DFT results

| compound | symmetry | theory | result |
|---|---|---|---|
| KMo3Se3 | P63/m | r²SCAN | EFG Vzz (K) 0.63 ×10²¹ V/m²; EFG asymmetry (K) 0.00; size of the K NMR quadrupolar coupling CQ 0.919 MHz; highest ν_NQR(K) 0.460 MHz; EFG Vzz (Mo) -6.53 ×10²¹ V/m²; EFG asymmetry (Mo) 0.72 |
| CaFeNbO6Sr | No. 216 | r2SCAN+U | EFG Vzz (Sr) 0.00 ×10²¹ V/m²; EFG Vzz (Ca) 0.00 ×10²¹ V/m²; EFG Vzz (Fe) 0.00 ×10²¹ V/m²; EFG Vzz (Nb) -0.114 ×10²¹ V/m²; EFG asymmetry (Nb) 0.00; size of the Nb NMR quadrupolar coupling CQ 0.881 MHz |
| Al11RuY | No. 12 | r²SCAN | EFG Vzz (Y) -1.73 ×10²¹ V/m²; EFG asymmetry (Y) 0.79; EFG Vzz (Ru) -1.71 ×10²¹ V/m²; EFG asymmetry (Ru) 0.79; size of the Ru NMR quadrupolar coupling CQ 19.0 MHz; highest ν_NQR(Ru) 5.21 MHz |
| Fe4GaRh2Si | No. 115 | r²SCAN | EFG Vzz (Rh) -0.19 ×10²¹ V/m²; EFG asymmetry (Rh) 0.64; EFG Vzz (Ga) -0.09 ×10²¹ V/m²; EFG asymmetry (Ga) 0.00; size of the Ga NMR quadrupolar coupling CQ 0.360 MHz; highest ν_NQR(Ga) 0.180 MHz |